Computed values

r²SCAN with HSE06 band edges gives substitutional La on the Ba site in BaZrN$_2$ (space group P4/nmm) (remark: further charges may be stable) a donor level (0/+1) above E$_v$ of 2.06 eV.

r²SCAN with HSE06 band edges predicts that interstitial Li in open-framework Si (Si24) (space group Cmcm) has a donor level (0/+1) above E$_v$ of 1.00 eV and a donor ionization energy (0/+1) of 0.03 eV. Experimentally, Si (Fd-3m) has a defect level below the conduction band of 0.029 eV (for Li, donor, interstitial, implanted, annealed 410 C) and a defect level below the conduction band of 0.034 eV (for Li, donor, interstitial).

HSE06 gives a H vacancy in BaSn$_2$O$_2$(OH)$_2$ (space group P2$_1$/m) (site 2e at 0.7 0.25 0.78) (remark: further charges may be stable) a transition level (-1/+1) above E$_v$ of 0.72 eV and a transition level (-1/+1) below E$_c$ of 1.93 eV.

HSE06 gives Zr vacancy in orthorhombic-I ZrO2 (space group Pbca) (remark: further charges may be stable) a double donor level (+1/+2) above E$_v$ of 1.06 eV, a double donor level (+1/+2) below E$_c$ of 4.32 eV, a donor level (0/+1) above E$_v$ of 1.33 eV and a donor ionization energy (0/+1) of 4.05 eV.

HSE06 predicts that Mg vacancy in Mg6ZrO8 (space group Fm-3m) (remark: The perfect crystal gains by a distortion that a defect or a carrier set off in another calculation, so it is probably unstable at 0 K, and these numbers are for the undistorted form) has a double donor level (+1/+2) above E$_v$ of 0.44 eV.

r²SCAN with HSE06 band edges predicts that substitutional Gd on the Cd site in MgCd$_3$O$_4$ (space group Pmmm) (site 2t at 0.5 0.5 0.24) (remark: further charges may be stable; Its formation energy is below zero at every Fermi level, so either the crystal takes up this defect in bulk, or a competing phase that would limit it isn't listed; 4f levels left out) has a donor level (0/+1) above E$_v$ of 1.28 eV.

r²SCAN with HSE06 band edges predicts that interstitial O in brannerite-type CdV$_2$O$_6$ (space group C2/m) has a transition level (+3/+4) above E$_v$ of 0.14 eV.

r²SCAN with HSE06 band edges gives substitutional vanadium on the Sc site in Sc(TeO$_3$)F (space group Pnna) (site 4d at 0.07 0.25 0.25) a double donor level (+1/+2) above E$_v$ of 0.35 eV.

r²SCAN with HSE06 band edges predicts that Cl on O's site in Nb2O5 (space group P1) (site 1a at 0.62 0.4 0.85) (remark: further charges may be stable) has a donor level (0/+1) above E$_v$ of 2.89 eV and a donor ionization energy (0/+1) of 0.16 eV.

DD-RSH-CAM gives antisite Ge on the Se sublattice in Sc$_2$GeSe$_4$ (space group Fd-3m) a donor level (0/+1) above E$_v$ of 0.24 eV, a donor ionization energy (0/+1) of 1.03 eV, an acceptor ionization energy (-1/0) of 0.69 eV, an acceptor level (-1/0) below E$_c$ of 0.58 eV, a double acceptor level (-2/-1) above E$_v$ of 0.84 eV and a double acceptor level (-2/-1) below E$_c$ of 0.43 eV.

r²SCAN predicts that interstitial Cu in amorphous La2Si2O7 (mean over sites) (remark: the same calculation in HSE06 failed its lab check; a learned potential made the glass) has a triple donor level (+2/+3) above E$_v$ of 0.12 eV, a double donor level (+1/+2) above E$_v$ of 1.15 eV, a donor level (0/+1) above E$_v$ of 4.07 eV, an acceptor ionization energy (-1/0) of 3.19 eV, a transition level (+1/+3) above E$_v$ of 0.64 eV and a transition level (-1/+1) above E$_v$ of 3.63 eV.

r²SCAN with HSE06 band edges gives Fe on Hf's site in Hf2N2S (space group P-3m1) (remark: further charges may be stable) an acceptor ionization energy (-1/0) of 0.34 eV and a double acceptor level (-2/-1) below E$_c$ of 0.09 eV.

HSE06 gives a Te vacancy in AgBi$_3$Te$_5$ (space group C2/m) (site 4i at 0.34 0 0.76) (remark: further charges may be stable) a transition level (0/+2) above E$_v$ of 0.17 eV and a transition level (0/+2) below E$_c$ of 0.43 eV.

HSE06 gives N on Sb's site in PtSiSb (space group Pbca) a double acceptor level (-2/-1) above E$_v$ of 0.34 eV and a double acceptor level (-2/-1) below E$_c$ of 0.05 eV.

DD-RSH-CAM gives substitutional vanadium on the Ca site in CaF$_2$ (space group Fm-3m) a triple donor level (+2/+3) above E$_v$ of 2.36 eV.

DD-RSH-CAM gives substitutional S on the Ge site in zinc-blende GeSi (space group F-43m) (remark: further charges may be stable) a double donor level (+1/+2) above E$_v$ of 0.25 eV, a double donor level (+1/+2) below E$_c$ of 0.76 eV, a donor level (0/+1) above E$_v$ of 0.64 eV and a donor ionization energy (0/+1) of 0.37 eV.

HSE06 predicts that substitutional F on the Te site in PbSnTe$_2$ (space group R3m) (site 3a at 0 0 0.77) has a transition level (-1/+1) above E$_v$ of 0.31 eV and a transition level (-1/+1) below E$_c$ of 0.22 eV.

DD-RSH-CAM predicts that La on Sn's site in rutile SnO2 (space group P42/mnm) (remark: further charges may be stable; this method failed its lab check on such levels) has a donor level (0/+1) above E$_v$ of 1.57 eV and a donor ionization energy (0/+1) of 2.57 eV.

r²SCAN with HSE06 band edges gives substitutional Fe on the Ba site in Ba$_2$NH (space group R-3m) a transition level (+3/+4) above E$_v$ of 0.94 eV and a transition level (+3/+4) below E$_c$ of 1.05 eV.

HSE06 predicts that a S vacancy in Cu$_2$CdSiSe$_2$S$_2$ (space group C2) has a transition level (0/+2) above E$_v$ of 0.16 eV, a transition level (0/+2) below E$_c$ of 1.71 eV, an acceptor ionization energy (-1/0) of 1.80 eV and an acceptor level (-1/0) below E$_c$ of 0.06 eV.

HSE06 predicts that a Te vacancy in TeSe (space group P1) (site 1a at 0 0 0) (remark: further charges may be stable) has a transition level (0/+2) above E$_v$ of 0.22 eV, a transition level (0/+2) below E$_c$ of 0.80 eV, an acceptor ionization energy (-1/0) of 0.23 eV, an acceptor level (-1/0) below E$_c$ of 0.78 eV, a double acceptor level (-2/-1) above E$_v$ of 0.28 eV and a double acceptor level (-2/-1) below E$_c$ of 0.74 eV.

HSE06 gives substitutional C on the P site in monoclinic GeP (site 4i at 0.34 0 0.32) an acceptor ionization energy (-1/0) of 0.33 eV and an acceptor level (-1/0) below E$_c$ of 0.79 eV.

HSE06 predicts that antisite Cu on the Hg sublattice in CuHg$_2$AlTe$_4$ (space group Pmn2$_1$) has an acceptor ionization energy (-1/0) of 0.03 eV and an acceptor level (-1/0) below E$_c$ of 0.98 eV.

HSE06 predicts that substitutional As paired with substitutional Ge in diamond (C) (remark: As_C–Ge_C(-1) is lower with its parts further apart) has an acceptor ionization energy (-1/0) of 5.10 eV and an acceptor level (-1/0) below E$_c$ of 0.20 eV.

r²SCAN with HSE06 band edges gives substitutional Mn on the Ti site in BaTi$_5$O$_{11}$ (space group P2$_1$/c) (site 4e at 0.49 0.17 0.07) a donor level (0/+1) above E$_v$ of 0.91 eV, a donor ionization energy (0/+1) of 3.37 eV, an acceptor ionization energy (-1/0) of 3.03 eV and an acceptor level (-1/0) below E$_c$ of 1.25 eV.

HSE06 gives the H interstitial in CuGa$_2$AsS$_2$ (space group I-4m2) (remark: further charges may be stable) a transition level (-1/+1) above E$_v$ of 1.06 eV and a transition level (-1/+1) below E$_c$ of 0.10 eV.

r²SCAN with HSE06 band edges predicts that N on O's site in Hf3O3N2 (space group Cm) (site 2a at 0.11 0 0.18) (remark: further charges may be stable) has an acceptor ionization energy (-1/0) of 0.48 eV and an acceptor level (-1/0) below E$_c$ of 4.07 eV.

DD-RSH-CAM predicts that a N vacancy in MgB$_9$N (space group R-3m) (remark: further charges may be stable) has a donor level (0/+1) above E$_v$ of 2.04 eV and a donor ionization energy (0/+1) of 0.55 eV.

HSE06 predicts that a S vacancy in CuAuIn$_2$S$_4$ (space group Fmm2) (site 8c at 0 0.25 0.1) has a transition level (0/+2) above E$_v$ of 0.67 eV and a transition level (0/+2) below E$_c$ of 1.08 eV.

DD-RSH-CAM gives a S vacancy in monoclinic NaSbS$_2$ a transition level (0/+2) above E$_v$ of 0.48 eV and a transition level (0/+2) below E$_c$ of 1.34 eV.

r²SCAN with HSE06 band edges predicts that substitutional Fe on the Ca site in SrCa$_3$O$_4$ (space group Pm-3m) has a triple donor level (+2/+3) above E$_v$ of 0.04 eV, a triple donor level (+2/+3) below E$_c$ of 4.99 eV and a double donor level (+1/+2) above E$_v$ of 0.92 eV.

r²SCAN with HSE06 band edges predicts that Nb on Hf's site in MgHf2O5 (space group Cmcm) has a donor level (0/+1) above E$_v$ of 4.31 eV, a donor ionization energy (0/+1) of 2.14 eV, an acceptor ionization energy (-1/0) of 5.33 eV, an acceptor level (-1/0) below E$_c$ of 1.12 eV, a double acceptor level (-2/-1) above E$_v$ of 6.22 eV and a double acceptor level (-2/-1) below E$_c$ of 0.23 eV.